Computed values

SrCaPt2Ga intermetallic (#44), -1% equibiaxial strain in (010) by GGA-PBEsol → DOS within ~0.2 eV of E_F 0.397 states/eV per atom, ΔE vs. the undeformed cell 2.067 meV per atom, average of the two in-plane principal stresses (tension taken as positive) -1.503 GPa
Ag5Pd intermetallic (#155), in the Ag5In lattice by r²SCAN → DOS within ~0.2 eV of E_F 0.275 states/eV per atom
niobium gallium carbide Nb2GaC (#166) by GGA-PBEsol → DOS within ~0.2 eV of E_F 0.438 states/eV per atom, average Fermi velocity 4.882 10⁵ m/s, ħω_p (directional average) 4.894 eV, in-plane Drude plasma frequency 4.920 eV, intraband plasma energy for polarisation parallel to the c axis 4.842 eV, directionally averaged resistivity–mean free path product 11.82 10⁻¹⁶ Ω m²
NbCoNiAl intermetallic (#216) by PBEsol+SOC → DOS within ~0.2 eV of E_F 0.996 states/eV per atom, largest local magnetic moment (spin contribution) 0.545 μB, maximum absolute site-resolved orbital moment m_orb 0.027 μB
Sc4NiIr3 (I4/mmm) by vdW-DF → DOS within ~0.2 eV of E_F 0.433 states/eV per atom
Au2Cu2Sn intermetallic (#107) by vdW-DF-cx (remark: doubtful: it relaxed to a cell whose proportions differ from the given one's by over 8%) → DOS within ~0.2 eV of E_F 0.284 states/eV per atom
Ta2ZnAl intermetallic (#38), biaxially strained by +3% in the (001) plane, cell otherwise fixed by HSEsol → DOS within ~0.2 eV of E_F 0.353 states/eV per atom, average Fermi velocity 4.765 10⁵ m/s, ΔE vs. the undeformed cell 37.57 meV per atom, average of the two in-plane principal stresses (tension taken as positive) 11.72 GPa
B2 MnPd (Pm-3m), +2% biaxial strain in the (110) plane by r²SCAN (remark: not the ground state) → DOS within ~0.2 eV of E_F 0.496 states/eV per atom, spin polarisation near the Fermi level -42.94 %, largest local magnetic moment (spin contribution) 4.258 μB, average of the two in-plane principal stresses (tension taken as positive) 3.264 GPa; vs experiment: unstrained MnPd (CuAuI type, P4/mmm): ordered moment = 4.4 μB (for Mn, 298 K, neutron diffraction)
Nb5Cr intermetallic (#65) by HSE12s → DOS within ~0.2 eV of E_F 0.982 states/eV per atom
1T-NbSe2, external pressure of 4 GPa by HSE06+D3(BJ) → DOS within ~0.2 eV of E_F 0.395 states/eV per atom, average Fermi velocity 6.867 10⁵ m/s
MgZnAl intermetallic (#189) by r2SCAN-L → DOS within ~0.2 eV of E_F 0.343 states/eV per atom
LaYCuZn intermetallic (#216), in the LaYAgZn lattice by AM05 → DOS within ~0.2 eV of E_F 1.011 states/eV per atom, average Fermi velocity 3.089 10⁵ m/s
CaPtP (P-6m2) by WC → DOS within ~0.2 eV of E_F 0.419 states/eV per atom, average Fermi velocity 6.545 10⁵ m/s
MoCuZn2 intermetallic (#123) by GGA-PBEsol → DOS within ~0.2 eV of E_F 0.314 states/eV per atom, average Fermi velocity 7.555 10⁵ m/s, Hill shear modulus 47.46 GPa, Young's modulus (Voigt–Reuss–Hill average) 130.0 GPa, C11 299.4 GPa, C12 76.48 GPa
Au3CuAg2 intermetallic (#12), -1.5% uniaxial deformation along [010] by r2SCAN+SOC → DOS within ~0.2 eV of E_F 0.248 states/eV per atom
yttrium cobalt phosphide YCo2P2 (#139), biaxially strained by -2.4% in the (100) plane, cell otherwise fixed by r²SCAN → DOS within ~0.2 eV of E_F 0.314 states/eV per atom, spin polarisation near the Fermi level 4.01 %, largest local magnetic moment (spin contribution) 0.809 μB, ΔE vs. the undeformed cell 20.11 meV per atom, average of the two in-plane principal stresses (tension taken as positive) -10.41 GPa